Crystal; Symmetry; Functional; Bulk elastic modulus [GPa]
CaCu2O4; I41/a, No. 88; DFT-PBEsol; 127